Q: What does DFT-r2SCAN give for Ba4Pt (Pm-3m)?
A: The shortest Ba–Pt bond length is 3.19 Å and the Ba–Ba nearest-neighbor distance is 4.51 Å.

Task: estimate the DFT-r2SCAN result for RbCuC2 (P4/mmm).
Answer: C–C nearest-neighbor distance 1.25 Å, shortest Cu–C bond length 1.83 Å and shortest Rb–C bond length 3.24 Å

Task: estimate the DFT-r2SCAN result for intermetallic CaAu2Bi (Fm-3m, #225).
Answer: shortest Au–Bi bond length 3.11 Å and shortest Ca–Au bond length 3.11 Å

Q: What does DFT-r2SCAN give for Na6IF12 (R-3, #148)?
A: The shortest I–F bond length is 1.93 Å and the shortest Na–F bond length is 2.19 Å.

Q: What does r2SCAN+rVV10 give for rubidium silver chloride (Rb2AgCl7) (C2/m, #12)?
A: The Cl–Cl nearest-neighbor distance is 2.29 Å, the shortest Ag–Cl bond length is 2.32 Å and the shortest Rb–Cl bond length is 3.34 Å.

Q: What does r2SCAN+rVV10 give for Rb2SnBr3Cl (Immm, #71)?
A: The shortest Sn–Cl bond length is 2.73 Å, the shortest Sn–Br bond length is 2.85 Å and the shortest Rb–Br bond length is 3.34 Å.

Task: estimate the r2SCAN+rVV10 result for potassium cerium plutonium sulfide (K3CePu2S6) (C2/m, #12).
Answer: shortest Pu–S bond length 2.82 Å, shortest Ce–S bond length 2.86 Å and shortest K–S bond length 3.17 Å

Task: estimate the r2SCAN+U result for Ag3PuI2F6 (C2/m, #12).
Answer: shortest Pu–F bond length 2.08 Å, shortest Ag–F bond length 2.61 Å and shortest Ag–I bond length 2.71 Å

Task: estimate the DFT-r2SCAN result for Mg2Ni6C (P4/mmm).
Answer: shortest Ni–C bond length 1.87 Å, Ni–Ni nearest-neighbor distance 2.52 Å and shortest Mg–Ni bond length 2.53 Å

Q: What does r2SCAN+rVV10 give for potassium lead platinum bromide (KPbPtBr6) (P1, #1)?
A: The shortest Pt–Br bond length is 2.47 Å, the shortest Pb–Br bond length is 3.02 Å and the shortest K–Br bond length is 3.21 Å.

Q: What does r2SCAN+U give for CsRbMnF6 (F-43m)?
A: The shortest Mn–F bond length is 1.81 Å, the shortest Cs–F bond length is 3.11 Å and the shortest Rb–F bond length is 3.11 Å.

Task: estimate the r2SCAN+U result for Li5FeSi2O8 (C2, #5).
Answer: shortest Si–O bond length 1.60 Å, shortest Li–O bond length 1.85 Å and shortest Fe–O bond length 1.87 Å

Task: estimate the r2SCAN+U result for Ca2Cu3O4Br2 (I4/mmm, #139).
Answer: shortest Cu–O bond length 1.92 Å, shortest Ca–O bond length 2.45 Å and shortest Ca–Br bond length 3.13 Å

Task: estimate the DFT-r2SCAN result for calcium lanthanum hafnium phosphide (CaLa2HfP4) (P2/m, #10).
Answer: shortest Hf–P bond length 2.70 Å, shortest Ca–P bond length 2.86 Å and shortest La–P bond length 2.92 Å

Task: estimate the DFT-r2SCAN result for Th2AlSi2 (Immm).
Answer: Si–Si nearest-neighbor distance 2.47 Å, shortest Al–Si bond length 2.69 Å and shortest Th–Si bond length 3.11 Å

Q: What does DFT-r2SCAN give for Sr3Pd2Ag9 (Immm)?
A: The Ag–Ag nearest-neighbor distance is 2.76 Å, the shortest Pd–Ag bond length is 2.81 Å, the shortest Sr–Pd bond length is 3.15 Å and the shortest Sr–Ag bond length is 3.18 Å.

Task: estimate the DFT-r2SCAN result for Ag2SnTeO6 (C2/m, #12).
Answer: shortest Te–O bond length 1.94 Å, shortest Sn–O bond length 2.07 Å and shortest Ag–O bond length 2.28 Å

Q: What does r2SCAN+rVV10 give for barium rhodium nitride (Ba8Rh2N) (C2/m, #12)?
A: The shortest Ba–N bond length is 2.60 Å and the shortest Ba–Rh bond length is 2.91 Å.

Task: estimate the DFT-r2SCAN result for intermetallic CrRuGa (I4mm, #107).
Answer: shortest Ru–Ga bond length 2.58 Å and shortest Cr–Ru bond length 2.61 Å

Q: What does r2SCAN+rVV10 give for TlScSe2 (P63/mmc)?
A: The shortest Sc–Se bond length is 2.72 Å and the shortest Tl–Se bond length is 3.25 Å.

Q: What does DFT-r2SCAN give for intermetallic Fe8Ir (I4/mmm, #139)?
A: The Fe–Fe nearest-neighbor distance is 2.44 Å and the shortest Fe–Ir bond length is 2.55 Å.

Q: What does DFT-r2SCAN give for Fe12Ge3As2 (R32)?
A: The shortest Fe–Ge bond length is 2.41 Å, the shortest Fe–As bond length is 2.44 Å and the Fe–Fe nearest-neighbor distance is 2.49 Å.

Task: estimate the DFT-r2SCAN result for CsCeO(AsO4) (C2/c, #15).
Answer: shortest As–O bond length 1.70 Å, shortest Ce–O bond length 2.10 Å and shortest Cs–O bond length 2.92 Å

Q: What does DFT-r2SCAN give for chromium gold germanide (CrAu14Ge) (Amm2, #38)?
A: The shortest Au–Ge bond length is 2.85 Å, the Au–Au nearest-neighbor distance is 2.86 Å and the shortest Cr–Au bond length is 2.86 Å.

Q: What does DFT-r2SCAN give for Gd(IO3)3 (P21/c, #14)?
A: The shortest I–O bond length is 1.79 Å and the shortest Gd–O bond length is 2.28 Å.

Q: What does r2SCAN+rVV10 give for sodium bismuth plutonium selenide (Na3BiPu2Se6) (C2/m, #12)?
A: The shortest Pu–Se bond length is 2.93 Å, the shortest Bi–Se bond length is 2.94 Å and the shortest Na–Se bond length is 3.00 Å.

Task: estimate the r2SCAN+rVV10 result for Pb2In3PaTe6 (C2/m).
Answer: shortest Pa–Te bond length 3.02 Å, shortest Pb–Te bond length 3.24 Å and shortest In–Te bond length 3.26 Å

Q: What does r2SCAN+rVV10 give for intermetallic Ca3Pd4Bi8 (Pbam, #55)?
A: The shortest Pd–Bi bond length is 2.80 Å and the shortest Ca–Pd bond length is 3.10 Å.

Task: estimate the DFT-r2SCAN result for intermetallic Sc6MnGa2 (P-62m, #189).
Answer: shortest Sc–Mn bond length 2.72 Å and shortest Sc–Ga bond length 2.94 Å

Task: estimate the r2SCAN+U result for pyrochlore Mn2Sb2O7.
Answer: shortest Sb–O bond length 1.96 Å and shortest Mn–O bond length 2.20 Å

Task: estimate the r2SCAN+U result for PbBeCrF6 (P1).
Answer: shortest Be–F bond length 1.53 Å, shortest Cr–F bond length 1.94 Å and shortest Pb–F bond length 2.25 Å

Task: estimate the DFT-r2SCAN result for hafnium titanium nickel arsenide (Hf2TiNi4As4) (Pm, #6).
Answer: shortest Ni–As bond length 2.36 Å, shortest Ti–As bond length 2.49 Å and shortest Hf–As bond length 2.71 Å